DFT results

| Formula | Space group | System | Method | Remark | Result |
|---|---|---|---|---|---|
| ordered Hg0.5Zn0.5Te | Pmn21 | (100) surface plane, film thickness 4.4 Å | HISS+SOC | - | E_vac − E_CBM 3.23 eV |
| ordered In0.75Al0.25P | R-3m | neutral interstitial Al, 32-atom supercell, elemental reference states | HSE06 | doubtful: it includes the strain energy of another functional's geometry | defect formation enthalpy ΔHf -0.55 eV |
| ordered Al0.6In0.4P0.6Sb0.4 | Imm2 | - | PET-OMat-S (machine-learned potential) | - | V/N 26.4 Å³ per atom |
| PdPt5 | P4/mmm | substitutional Li impurity at the Pd site, 1 in every 4 substituted | PET-OMat-S (machine-learned potential) | - | substitutional energy -1.37 eV |
| ordered Sn0.5Si0.5O2 | Cmmm | substitutional vanadium impurity at the Sn site, 1 in every 4 substituted | r2SCAN | - | total spin magnetic moment of the cell 1 Bohr magnetons; maximum site-projected spin moment 0.886 Bohr magnetons |
| plutonium dioxide | Fm-3m | neutral Li in an interstitial position, supercell of 24 atoms | r2SCAN | doubtful | DOS spin polarization near EF 100 % |
| W2ReS3Se3 | Cm | sheet, 1 layer | MS-B86bl | doubtful: it includes the strain energy of another functional's geometry | ΔEf -0.42 eV per atom |
| AgPt | R-3m | (10-11) surface plane, film thickness 9.6 Å | HSEsol | - | DOS within ~0.2 eV of EF 0.511 states/eV per atom |